CaMg$_2$La (space group Fm$\bar{3}$m, #225) was studied in PBEsol+SOC, where its density of states within about 0.2 eV of the Fermi energy equals 0.992 states/eV per atom. Within DFT-PBEsol, TaPt$_7$ (space group Fm$\bar{3}$m, #225) (in the unit cell of TaIr$_7$) is found to have a density of states within about 0.2 eV of the Fermi energy of 0.886 states/eV per atom. RuAl2B2 (space group P4/mbm) was studied in DFT-PBEsol, where its density of states within about 0.2 eV of the Fermi energy equals 0.240 states/eV per atom, its Hill-averaged shear modulus G$_H$ equals 120.8 GPa, its polycrystalline Young's modulus (Hill) equals 306.2 GPa, its elastic stiffness c11 equals 503.3 GPa, its elastic stiffness c12 equals 106.7 GPa and its elastic stiffness c13 equals 97.63 GPa. ReFeAl (space group I4mm, #107) was studied in DFT-PBEsol, where its density of states within about 0.2 eV of the Fermi energy equals 0.907 states/eV per atom and its average band velocity magnitude at E$_F$ equals 1.726 10⁵ m/s. Within DFT (r2SCAN), Co4Cu3 (space group I4/mmm) (-1% uniaxial strain along [100]) is found to have a density of states within about 0.2 eV of the Fermi energy of 0.617 states/eV per atom, a spin polarization around the Fermi energy of -58.06 % and a largest local magnetic moment (spin contribution) of 1.788 μ_B. FePt$_2$Ge (space group Fm$\bar{3}$m, #225) was studied in EV93, where its density of states within about 0.2 eV of the Fermi energy equals 0.740 states/eV per atom, its average band velocity magnitude at E$_F$ equals 4.512 10⁵ m/s, its spin polarization around the Fermi energy equals -32.40 % and its largest local magnetic moment (spin contribution) equals 3.029 μ_B. Within DFT (r2SCAN), ordered Ti$_{0.75}$Hf$_{0.25}$C (space group Cmmm, #65) (under biaxial strain of -2% in the (001) plane) is found to have a density of states within about 0.2 eV of the Fermi energy of 0.129 states/eV per atom and an average in-plane stress (tensile positive) of -12.27 GPa. SrAu$_2$B$_2$ (space group Fddd, #70) (in the unit cell of SrIr$_2$B$_2$) was studied in DFT-PBEsol, where its density of states within about 0.2 eV of the Fermi energy equals 0.348 states/eV per atom.